Simulation summary

According to r2SCAN+rVV10, a free-standing (112) film of 8 cation layers cut from tetragonal (P42/nmc) ZrO2 (indexed on a 3.6 × 3.6 × 5.2 Å cell, at -3% biaxial strain, bare) (remark: not checked against measurements; it may have no barrier to the lower form; only metastable) has a spacing between cation layers 1 and 2 (counted from the surface, mean of both faces) of 1.637 Å, a spacing between cation layers 2 and 3 (counted from the surface, mean of both faces) of 1.973 Å, a spacing between cation layers 3 and 4 (counted from the surface, mean of both faces) of 1.907 Å and a spacing between cation layers 4 and 5 (counted from the surface, mean of both faces) of 1.839 Å.

At the r2SCAN+rVV10 level, an isolated slab with 8 metal-atom layers built from bulk P42/nmc HfO₂ in the (112) orientation (indexed with a = 3.6 Å, b = 3.6 Å, c = 5.2 Å, clean slab biaxially strained by -1.5%) (remark: not checked against measurements; it may have no barrier to the lower form; only metastable) shows a spacing between cation layers 1 and 2 (counted from the surface, mean of both faces) of 1.564 Å, a spacing between cation layers 2 and 3 (counted from the surface, mean of both faces) of 1.954 Å, a spacing between cation layers 3 and 4 (counted from the surface, mean of both faces) of 1.862 Å and a spacing between cation layers 4 and 5 (counted from the surface, mean of both faces) of 1.817 Å.